Simulation summary

r2SCAN+rVV10 on rev-vdW-DF2 geometries predicts that an ordered monolayer of the phosphonic acid C8H19O3P (R-PO(OH)2 → RPO3* + H2, R = octyl) on clean copper (111) surface (coverage 4.55 molecules nm⁻², 1 per surface cell) (remark: not checked against measurements) has a ΔE$_{rxn}$ per molecule (vs uncoated surface + gas, negative if favourable) of -1.53 eV and a work function of the bare surface of 4.96 eV.

optB88-vdW on rev-vdW-DF2 geometries gives an ordered monolayer of the carboxylic acid C19H38O2 (R-COOH → RCOO* + ½ H2, R = octadecyl) on clean tungsten (110) surface (coverage 4.04 molecules nm⁻², 2 per surface cell) (remark: not checked against measurements) a ΔE$_{rxn}$ per molecule (vs uncoated surface + gas, negative if favourable) of -4.29 eV.

optB88-vdW on rev-vdW-DF2 geometries predicts that an ordered monolayer of the carboxylic acid C9H18O2 (R-COOH → RCOO* + H*, R = octyl, H* on a surface anion) on clean (001) surface of monoclinic HfO$_{2}$ (coverage 2.53 molecules nm⁻², 2 per surface cell) (remark: not checked against measurements; includes a rearrangement of the surface) has a ΔE$_{rxn}$ per molecule (vs uncoated surface + gas, negative if favourable) of -3.56 eV.